First-principles data

Within PBE0-D3(BJ), gaseous Cu(hfac)(CNMe) (CNMe: methyl isocyanide, hfac: hexafluoroacetylacetonato) is found to have a dipole moment of 8.30 D, an ε_HOMO of -6.79 eV, a theoretical frontier orbital energy gap of 4.77 eV, an E_ZPE of 300.9 kJ/mol, an entropy at 298 K and standard pressure of 591 J/(mol K) and a harmonic vibrational frequency of the most intense IR band of 2314 1/cm.
the isolated neutral Kr–Pb diatomic system (μ < 0 if Pb is δ−, lowest-energy electronic solution found) was studied in scalar-relativistic r²SCAN, where its μ(R = 0.35 Å) equals -2.78 D, its μ(R = 0.4 Å) equals -3.09 D, its μ(R = 0.45 Å) equals 1.64 D, its μ(R = 0.5 Å) equals 1.49 D, its μ(R = 0.6 Å) equals -1.46 D and its μ(R = 0.7 Å) equals -4.76 D.
the isolated neutral Ne–Ge diatomic system (μ < 0 if Ge is δ−, lowest-energy electronic solution found) was studied in scalar-relativistic r²SCAN, where its μ(R = 1 Å) equals -4.11 D, its μ(R = 1.1 Å) equals -4.02 D, its μ(R = 1.2 Å) equals -3.87 D, its μ(R = 1.3 Å) equals -3.64 D, its μ(R = 1.4 Å) equals -3.35 D and its μ(R = 1.5 Å) equals -3.03 D.
Within scalar-relativistic r²SCAN, the isolated neutral Se–Ag diatomic system (μ < 0 if Ag is δ−, lowest-energy electronic solution found) is found to have a μ(R = 0.3 Å) of -1.90 D, a μ(R = 0.35 Å) of 1.06 D, a μ(R = 0.4 Å) of -1.82 D, a μ(R = 0.45 Å) of 3.79 D, a μ(R = 0.5 Å) of -2.26 D and a μ(R = 0.6 Å) of -3.40 D.
gaseous RhCl2I was studied in ωB97X-D3(BJ), where its dipole moment equals 0.24 D.
gaseous Mn(OH) (name: hydroxomanganese) was studied in ωB97M-V without VV10//ωB97X-D3(BJ), where its dipole moment equals 0.99 D.
gaseous SbFBr (name: bromofluoroantimony) was studied in ωB97M-V without VV10//ωB97X-D3(BJ), where its dipole moment equals 2.69 D.
Within ωB97X-D3(BJ), gaseous Ru(C2H5)(dmbd)I(CO)2 (dmbd: 2,3-dimethylbutadiene) is found to have a dipole moment of 6.76 D.
Within rev-vdW-DF2, gaseous InC8H20NO, the monomer of In2(C6H14NO)2(Me)4 (C6H14NO has SMILES CNCC(C)(C)C[O-]) (from the crystal with space group P21/c, 2 formula units per primitive cell, hypothetical packing copied from the Al analogue) is found to have a dipole moment of 4.24 D.
Within ωB97M-V without VV10//ωB97X-D3(BJ), gaseous pyrazole is found to have a dipole moment of 2.29 D and a mean static electronic polarisability of 7.21 Å³.
gaseous AuMe3(PF3) was studied in PBE0-D3(BJ), where its dipole moment equals 0.93 D, its ε_HOMO equals -6.89 eV, its theoretical frontier orbital energy gap equals 5.63 eV, its E_ZPE equals 315.1 kJ/mol, its entropy at 298 K and standard pressure equals 485 J/(mol K) and its harmonic vibrational frequency of the most intense IR band equals 908 1/cm.
an isolated pair of neutral Li and Ag atoms (lowest electronic state found, positive if the Ag end is positive) was studied in scalar-relativistic r²SCAN, where its μ(R = 0.8 Å) equals -5.25 D, its μ(R = 0.9 Å) equals -5.57 D, its μ(R = 1 Å) equals -4.71 D, its μ(R = 1.1 Å) equals -3.94 D, its μ(R = 1.2 Å) equals -3.54 D and its μ(R = 1.3 Å) equals -3.39 D.
Within PBE0-D3(BJ), gaseous Ir(EtCp)(C2H4)2 is found to have a dipole moment of 1.93 D, an ε_HOMO of -5.84 eV, a theoretical frontier orbital energy gap of 5.65 eV, an E_ZPE of 657.8 kJ/mol, an entropy at 298 K and standard pressure of 480 J/(mol K) and a harmonic vibrational frequency of the most intense IR band of 3116 1/cm.
gaseous As(OiPr)3 was studied in PBE0-D3(BJ), where its dipole moment equals 1.70 D, its ε_HOMO equals -7.35 eV, its theoretical frontier orbital energy gap equals 7.13 eV, its E_ZPE equals 775.7 kJ/mol, its entropy at 298 K and standard pressure equals 565 J/(mol K) and its harmonic vibrational frequency of the most intense IR band equals 1142 1/cm.
Within scalar-relativistic r²SCAN, the isolated neutral Ca–Sr diatomic system (μ < 0 if Sr is δ−, lowest-energy electronic solution found) is found to have a μ(R = 1.2 Å) of -0.11 D, a μ(R = 1.3 Å) of 0.14 D, a μ(R = 1.4 Å) of 0.20 D, a μ(R = 1.5 Å) of -0.15 D, a μ(R = 1.6 Å) of -0.31 D and a μ(R = 1.8 Å) of -0.25 D.
Within scalar-relativistic r²SCAN, the isolated neutral Ti–Y diatomic system (μ < 0 if Y is δ−, lowest-energy electronic solution found) is found to have a μ(R = 0.6 Å) of 2.42 D, a μ(R = 0.7 Å) of 2.50 D, a μ(R = 0.8 Å) of 1.77 D, a μ(R = 0.9 Å) of 0.87 D, a μ(R = 1 Å) of 0.15 D and a μ(R = 1.1 Å) of 0.22 D.
gaseous Ti(NMe2)2 (name: bis(dimethylamido)titanium) was studied in ωB97M-V without VV10//ωB97X-D3(BJ), where its dipole moment equals 1.02 D.
the isolated neutral Ar–Ta diatomic system (μ < 0 if Ta is δ−, lowest-energy electronic solution found) was studied in scalar-relativistic r²SCAN, where its μ(R = 2.2 Å) equals -1.90 D, its μ(R = 2.4 Å) equals -2.47 D, its μ(R = 2.6 Å) equals -2.23 D, its μ(R = 2.8 Å) equals -1.86 D, its μ(R = 3 Å) equals -1.46 D and its μ(R = 3.25 Å) equals -1.02 D.
Within ωB97X-D3(BJ), gaseous NbH(CH3)2Cl2 is found to have a dipole moment of 1.85 D.
gaseous Ir(acac) (name: (acetylacetonato)iridium) was studied in ωB97M-V without VV10//ωB97X-D3(BJ), where its dipole moment equals 2.39 D.
gaseous Ti(O2CtBu)3(OtBu) (from the crystal with space group P21, 2 formula units per primitive cell) was studied in rev-vdW-DF2, where its dipole moment equals 1.00 D and its average Ti–O bond length equals 2.060 Å.
gaseous GaMe(SMe) (name: (methanethiolato)(methyl)gallium) was studied in ωB97M-V without VV10//ωB97X-D3(BJ), where its dipole moment equals 1.29 D.
Within PBE0-D3(BJ), gaseous AlCl3(NHMe2) is found to have a dipole moment of 6.52 D, an ε_HOMO of -8.46 eV, a theoretical frontier orbital energy gap of 7.74 eV, an E_ZPE of 266.7 kJ/mol, an entropy at 298 K and standard pressure of 419 J/(mol K) and a harmonic vibrational frequency of the most intense IR band of 562 1/cm.
the isolated neutral Sc–Sn diatomic system (μ < 0 if Sn is δ−, lowest-energy electronic solution found) was studied in scalar-relativistic r²SCAN, where its μ(R = 0.25 Å) equals 0.52 D, its μ(R = 0.3 Å) equals 2.23 D, its μ(R = 0.35 Å) equals 1.60 D, its μ(R = 0.4 Å) equals 1.85 D, its μ(R = 0.45 Å) equals 1.80 D and its μ(R = 0.5 Å) equals -3.77 D.
Within PBE0-D3(BJ), gaseous WOCl4(NHMe2) is found to have a dipole moment of 4.65 D, an ε_HOMO of -8.59 eV, a theoretical frontier orbital energy gap of 4.18 eV, an E_ZPE of 276.5 kJ/mol, an entropy at 298 K and standard pressure of 482 J/(mol K) and a harmonic vibrational frequency of the most intense IR band of 362 1/cm.
gaseous LaCl2(SH) (name: dichloro(sulfanyl)lanthanum) was studied in ωB97M-V without VV10//ωB97X-D3(BJ), where its dipole moment equals 0.89 D.
gaseous Al3(C4H9O)3Cl6 (C4H9O has SMILES CCCC[O-]) (from the crystal with space group P-1, 4 formula units per primitive cell, an ordered model of a disordered crystal) was studied in rev-vdW-DF2, where its dipole moment equals 2.31 D, its average Al–Cl bond length equals 2.114 Å and its average Al–O bond length equals 1.830 Å.
gaseous WH(CH3)Cp2 was studied in ωB97X-D3(BJ), where its dipole moment equals 1.90 D.
Within ωB97M-V without VV10//ωB97X-D3(BJ), gaseous WO2Cl2 (name: dichlorodioxotungsten) is found to have a dipole moment of 1.94 D.
Within ωB97M-V without VV10//ωB97X-D3(BJ), gaseous CF3OCF=CF2 (name: perfluoro(methyl vinyl ether)) is found to have a dipole moment of 0.39 D and a mean static electronic polarisability of 7.10 Å³.
Within scalar-relativistic r²SCAN, an isolated pair of neutral Tc and Cs atoms (lowest electronic state found, positive if the Cs end is positive) is found to have a μ(R = 0.35 Å) of -4.50 D, a μ(R = 0.4 Å) of -4.33 D, a μ(R = 0.45 Å) of -3.98 D, a μ(R = 0.5 Å) of -3.54 D, a μ(R = 0.6 Å) of 1.19 D and a μ(R = 0.7 Å) of -0.10 D.
gaseous RuO2 was studied in PBE0-D3(BJ), where its dipole moment equals 1.71 D, its ε_HOMO equals -7.86 eV, its theoretical frontier orbital energy gap equals 3.71 eV, its E_ZPE equals 13.2 kJ/mol, its entropy at 298 K and standard pressure equals 265 J/(mol K) and its harmonic vibrational frequency of the most intense IR band equals 982 1/cm.